DFT results

With HSE06 on r²SCAN+rVV10 geometries, we obtain for rhenium-doped 2H-WSe2 (P63/mmc) at a doping concentration of 2.0×10²¹ cm⁻³ (12.5% of W sites) (bulk layered material, dopants in the neutral charge state, periodically repeated, pristine-host r2SCAN+rVV10 cell, C2v (mm2) point symmetry at the dopant site, without SOC) (remark: not checked against measurements; another form is close in energy, and other methods may prefer it; its carriers are neither clearly free nor bound) an average majority-spin Re d-level energy in the conduction band above the valence-band edge of 2.38 eV, a bottom of the majority-spin Re d level in the conduction band, above the valence band edge of 2.02 eV, a top of the rhenium d level, majority spin, in the conduction band, above the valence band edge of 2.91 eV, a fractional occupation of the majority-spin Re d level in the CB of 0.0 % and a fraction on Re of the Re d level in the majority-spin conduction band of 35 %.